With r2SCAN, we obtain for orthorhombic PbCdSn2Se4 (lead cadmium tin selenide) (Cmmm, orthorhombic) a relative energy vs. P2/m ordering of -14.92 meV per atom.

Calculations on hexagonal lutetium monotelluride (P-6m2, hexagonal) (same cell size and shape as HfTe) with HSE06 yield a computed band gap of 0.00 eV.

With PBEsol, we obtain for MnFe6Ga6 (Immm) a net spin moment of 1.14 μ_B/atom.

Calculations on monoclinic Mg2Ge2P3As (C2, monoclinic) (ordered, space group P1, 67% unlike pairs) with SOGGA (remark: doubtful: it includes the strain energy of another functional's geometry) yield a relative energy vs. C2 ordering of -0.009 meV per atom.

With PET-MAD-S 1.6 (machine-learned potential), we obtain for tetragonal AuCu2GeTe4 (I-42m, tetragonal) ((001) biaxial strain, ε = +2%) an atomic volume of 27.8 Å3/atom.

With PET-OMat-S (machine-learned potential), we obtain for tetragonal Ru2Ir9Co intermetallic (P4/mmm, tetragonal) a lowest optical-branch frequency at the BZ center (negative for an imaginary mode) of 85.08 cm⁻¹.

Calculations on orthorhombic Hf2NbC2N (Imm2, orthorhombic) with PET-MAD-S 1.6 (machine-learned potential) yield a bulk modulus B of 226 GPa.

With PBEsol, we obtain for hexagonal Mn6NiAs2 (manganese nickel arsenide) (P-62m, hexagonal) (remark: doubtful) a net spin moment of 0.22 μ_B/atom.

Calculations on monoclinic Si2GeSn (P2/m, monoclinic) with r2SCAN yield a computed band gap of 0.00 eV.

Calculations on cubic krypton (Fm-3m, cubic) (P = 2 GPa) with rVV10 yield an atomic volume of 35.0 Å3/atom.

With r2SCAN, we obtain for SrCr4Se8 (R-3m) (spins alternating (10-10) planes) a net spin moment of 0.01 μ_B/atom.

With HSE06, we obtain for rhombohedral In5P4As (R-3m, rhombohedral) (remark: doubtful) an electronic density of states near the Fermi level (within about 0.2 eV) of 0.384 states/eV per atom.